DFT results

[SevenNet-0 (machine-learned potential)] orthorhombic CuTaS₃ in #62, ε_biax = +1% in the (001) plane: elastic strain energy = 0.871 meV/atom, mean in-plane stress (negative in compression) = 0.693 GPa